Simulation summary

## Ca₃Pb [Pm3̄m, cubic]
r2SCAN meta-GGA results
interband ε2 (3 eV): 9.9
interband ε2 (5 eV): 3.2

## Y6Ag2S [P21/c]
r2SCAN meta-GGA results
states at the Fermi level: 0.80 per eV per atom